{"compound": "NaZnAl", "space_group": "No. 74", "method": "r2SCAN", "shear modulus of elasticity [GPa]": 33, "E-modulus [GPa]": 80}
{"compound": "La2Rh3Ga5", "space_group": "No. 72", "method": "r2SCAN", "shear modulus of elasticity [GPa]": 45, "E-modulus [GPa]": 120}
{"compound": "CaCuP", "space_group": "No. 194", "method": "r2SCAN", "shear modulus of elasticity [GPa]": 57, "E-modulus [GPa]": 138}
{"compound": "La2MgPdO6", "space_group": "No. 14", "method": "r2SCAN", "shear modulus of elasticity [GPa]": 76, "E-modulus [GPa]": 195}
{"compound": "monoclinic double perovskite Sr2InNbO6", "method": "r2SCAN", "shear modulus of elasticity [GPa]": 78, "E-modulus [GPa]": 202}
{"compound": "Y2RuCd", "space_group": "No. 123", "method": "r²SCAN+rVV10", "shear modulus of elasticity [GPa]": 33, "E-modulus [GPa]": 87}
{"compound": "TbCrTeO6", "space_group": "No. 163", "method": "r²SCAN+U", "shear modulus of elasticity [GPa]": 80, "E-modulus [GPa]": 207}
{"compound": "Ti5Sn3O", "space_group": "No. 193", "method": "r2SCAN", "shear modulus of elasticity [GPa]": 69, "E-modulus [GPa]": 177}